Ga2STe2 (Cc) by PET-OMat-S (machine-learned potential) → E_form -0.43 eV per atom
La2Rh2AlSi (P4mm) by AM05 → E_form -0.85 eV per atom
Tl2PbCl6 (P-3m1) by mBEEF → E_form -1.00 eV per atom
Al6P5As (C222) by WC (remark: doubtful: it includes the strain energy of another functional's geometry) → E_form -0.58 eV per atom
B4As3P (Cm) by r²SCAN → E_form -0.18 eV per atom
CrRh4 (I4/m) by GGA-PBEsol → E_form -0.06 eV per atom
LaYGa2Al2 (P-3m1) by GGA-PBEsol → E_form -0.60 eV per atom
MgZn3SeTe3 (R3m) by LDA → E_form -0.60 eV per atom